DFT results

Crystal; Space group; Case; Theory; Result
Tl7Sm6GaSe14; R-3; -; r2SCAN+rVV10; volume 29 Å³ per atom
K2Ca(CN2)2; P-4; -; HSE06; computed band gap 3.9 eV
Rb2Pb(SeO3)2; R-3m; -; r2SCAN; "density 5.02 g/cm³; energy above competing phases -5 meV/atom; cohesive energy 3.78 eV/atom"
LiO; Fm-3m; (210) surface; PBE; surface energy 0.5 J/m²